crystal & space group & functional & density [g/cm³] & energy above competing phases [meV/atom] & cohesive energy [eV/atom] & states at Fermi level [per eV per atom] \\
\hline
Zr2Nb2C3 & C2/m & r2SCAN+rVV10 & 7.00 & -6 & 7.80 & 0.30 \\
Ce3BiO4 & P4/mmm, no. 123 & r2SCAN & 7.63 & -13 & 6.43 & 0.76 \\